{"compound": "a-In-Zn-O (cation ratio In:Zn = 1:2)", "system": "O atom (bonded to 1 In and 3 Zn; 3.58 Å from the defect) at interstitial H (charge -1; as a hydroxyl; nearest metals Zn at 2.5 Å, Zn at 2.7 Å, In at 2.8 Å, Zn at 2.8 Å and In at 3.1 Å)", "method": "r2SCAN", "remark": "not checked against measurements; a learned potential made the glass; it may ionize in a larger cell; metals trap two of the electrons, and in HSE06 such forms are almost never as stable as charge +1; includes a lasting rearrangement of the glass; without the cell's charged background, about 0.2 eV higher per unit of positive charge; with the core hole its sign may differ", "O 1s binding energy shift in the initial-state approximation, relative to the O mean in the pristine film [eV]": 0.40, "O 1s binding energy shift without final-state effects, relative to the same atom in the absence of the defect [eV]": -0.26}
{"compound": "otherwise clean GaAs(110) under +1.5% in-plane strain", "system": "reaction CH3* + H* → CH4(g) (recombinative desorption) at two bonded surface atoms (Ga-CH3 and As-H), cell cross-section 1.39 nm² parallel to the surface", "method": "ωB97M-V//r2SCAN+rVV10", "remark": "r2SCAN+rVV10 missed its lab check on barriers; a higher saddle may lie on the way", "Ea [eV]": 1.84, "activation energy of the reverse reaction starting from the adsorbed products [eV]": 2.11}
{"compound": "reaction SiH3CH3* → SiH2CH3* + H* on Si-terminated CoSi2(111) precovered with 1.3 iPr-amd per nm²", "system": "1.49 nm² cell, iPr-amd: N,N'-diisopropylacetamidinate", "method": "optB88-vdW//rev-vdW-DF2", "remark": "the same calculation in rev-vdW-DF2 missed its lab check on clean surfaces' barriers", "intrinsic activation energy of the surface step, from the adsorbed reactant [eV]": 0.84, "reverse Ea relative to isolated adsorbed products [eV]": 1.35, "TS energy vs. gas-phase reactant [eV]": 0.46}
{"compound": "bare RuAl(110)", "system": "ordered monolayer of the amine C4H11N (R-NH2 → RNH2*, R = butyl), 3.99 molecules per nm², 1 per cell", "method": "BEEF-vdW on rev-vdW-DF2 geometries", "remark": "not checked against measurements; r2SCAN+rVV10's magnetism here may be an artefact", "reaction energy per molecule relative to the uncoated surface and gas-phase molecules (negative = favorable) [eV]": -0.85, "bare-substrate work function [eV]": 4.91}
{"compound": "Ni2Al3", "space_group": "P-3m1", "system": "Os migration by the vacancy mechanism, on Ni's site, paired with a vacancy of Ni", "method": "r2SCAN", "QB(Os, TS) from Bader charge analysis [e]": -2.77, "magnetic moment of Os at the transition state [μB]": 0, "saddle-point relaxation volume [Å3]": 6.5, "closest Os-Al contact in the saddle-point configuration [Å]": 2.32}
{"compound": "Ge(100) (2×1) surface with two H per dimer, one on each dimer atom", "system": "reaction Ge-H* + SiH2Cl2 → Ge-Cl* + SiH3Cl (ligand's swap with surface hydrogen), cell cross-section 1.28 nm² parallel to the surface", "method": "ωB97M-V//r2SCAN+rVV10 with a CCSD(T) cluster correction", "remark": "not checked against measurements", "transition-state energy relative to the adsorbed state [eV]": 1.64, "transition-state energy relative to the separated reactants [eV]": 1.28, "activation energy of the reverse reaction starting from the adsorbed products [eV]": 1.40, "Ea,overall incl. desorption (largest energy increase from any state to a later one) [eV]": 1.64}
{"compound": "Si0.5Ge0.5(100)-(2×1), with one H on each dimer atom", "system": "etch step H(g) → H (on the site's neighbour Si), with the surface's Ge-Si parted (the first reaction of H• near the Si-Si back bond of (*GeH)(*Si)2SiH), near the site: one Si that starts bonded to Si at 2.35, Ge at 2.38, Ge at 2.40 and Ge at 2.41 Å, 1.22 nm² cell", "method": "r2SCAN+rVV10", "remark": "its k-points omit Γ, so the gap may be too wide; one random arrangement of the alloy", "E_HOMO (slab, before reaction, vs. vacuum) [eV]": -5.06, "slab LUMO energy vs. vacuum before the reaction step [eV]": -3.38}
{"compound": "HfO2", "space_group": "Pca21", "system": "Si on Hf's site next to Ta on Hf's site, charge -2, spin 1/2, about C1 symmetry, nucleus: Hf with 7 O at 2.05 to 2.30 Å, 3.47 Å from the atom with the most spin", "method": "r2SCAN on HSE06 geometries", "remark": "the electron may be partly the host's own", "N↑ − N↓ in the atom's Voronoi cell [electrons]": 0.003}
{"compound": "Mo(N(CH3)2)4* → Mo(N(CH3)2)3* + N(CH3)2* step on Si-covered Mo(110) (11.4 Si atoms per nm²)", "system": "1.75 nm² of surface per periodic cell", "method": "harmonic transition-state theory on r2SCAN+rVV10//rev-vdW-DF2", "remark": "the same calculation in rev-vdW-DF2 missed its lab check on clean surfaces' barriers; includes a transfer of charge that depends on the cell, and is probably overstated; the surface itself rearranges; DFT didn't follow the whole path; may be too fast, as any rise to the separated fragments isn't counted", "log10 k_fwd (s⁻¹) at 200 °C": 8.3, "log10 k_fwd (s⁻¹) at 300 °C": 8.7, "log10 k_fwd (s⁻¹) at 400 °C": 9.0}
{"compound": "polar orthorhombic (Pca21) Hf0.5Zr0.5O2 with Al on 12.5% of the cation sites and W on 6.25% of the cation sites", "system": "zero pressure, single Hf13Zr13Al4W2O64 SQS realization, uniform (no nucleation or domain walls) switching via Pbcm with through-plane O displacement past the cations", "method": "PBEsol", "remark": "not checked against measurements", "energy barrier for polarization reversal [meV per formula unit]": 153.9, "energy of the switched state referenced to the as-built state, dopants staying on the same sites [meV per formula unit]": 1.5, "spontaneous polarization Ps (half the switched charge along c) [μC/cm2]": 81.0}
{"compound": "rock-salt ZrN", "space_group": "No. 225", "system": "diffusion of the Ni_Zr-Va_Zr complex, path: the lowest for long-range travel", "method": "PBEsol", "remark": "a rival form or path lies close; not checked against measurements", "volume of migration, defined as +∂Em/∂p [Å3]": 5.0, "rate of change of the diffusion barrier with equibiaxial tensile strain in the (001) plane, lowest value over orientations [meV/%]": -166, "highest slope of migration energy vs. tensile biaxial strain in the (001) plane among hop orientations [meV/%]": -111, "min. dE_m/dε over orientations (uniaxial stress ∥ [100], tensile ε > 0) [meV/%]": -78, "upper limit over orientations of the slope of hopping barrier versus tensile strain, uniaxial loading along [100] [meV/%]": -32}
{"compound": "reaction Rh(EtCp)(chd)* + O* → Rh(cyclo[C(CHCH3)CHCHCHCH])(chd)* + OH* on Rh(111) precovered with 7.6 O per nm²", "system": "1.57 nm² cell, chd: 1,3-cyclohexadiene", "method": "r2SCAN+rVV10//rev-vdW-DF2", "remark": "the same calculation in rev-vdW-DF2 missed its lab check on clean surfaces' barriers; the layer has a lower arrangement that the search missed; the layer rearranges into a lower form than its reference; the search may have missed a lower arrangement of the layer; the slab's lower magnetic state isn't used; it binds differently on the clean surface; the clean surface's cell may differ in width", "difference in gas-referenced transition-state energy between the covered and clean surfaces (covered − clean) [eV]": 1.20}